{"formula": "(100) face of bare copper", "case": "ordered monolayer of the thiol C18H38S (R-SH → RS* + ½ H2, R = octadecyl), 5.26 × 10¹⁴ molecules/cm², 2 per cell", "xc": "r²SCAN+rVV10 on rev-vdW-DF2 geometries", "remark": "not checked against measurements; without the metal adatoms that real thiolates bind", "reaction energy per molecule (from the uncoated surface and the gas, negative if favourable) [eV]": -3.21}